Simulation summary

With r²SCAN, we obtain for Pd3 W1 [Pmmn, orthorhombic] an unscreened Drude plasma frequency ħω_p of 4.35 eV, a lowest of the three principal unscreened plasma energies of 2.72 eV, a lowest plasmon energy of 9.28 eV, an opaque-surface solar absorptance α_sol of 38 %, a light transmittance τ_v of a 10 nm layer of 12 % and a hyperbolic bandwidth of 0.03 eV.

With r2SCAN+rVV10, we obtain for C32H34B2N4O4 [P-1, triclinic] an energy spacing of the two uppermost valence bands of 0.06 eV.

With r²SCAN, we obtain for Ba3 La1 [P-6m2, hexagonal] a partial DOS of Ba 5d states at E_F per eV and Ba atom of 0.97, a partial DOS of La 5d states at E_F per eV and La atom of 0.81 and a partial DOS of La 4f states at E_F per eV and La atom of 0.17.

With r²SCAN, we obtain for Ca1 Ga2 Zn6 [P4/mmm, tetragonal] (remark: metallic, and in good metals electrons carry most of the heat) a bulk-to-shear modulus ratio of 2.00, a P-wave velocity V_P of 4.41 km/s, a shear sound velocity of 2.42 km/s, an average speed of sound of 2.70 km/s, a θ_D of 314 K and a minimum phonon thermal conductivity of 0.79 W/(m K).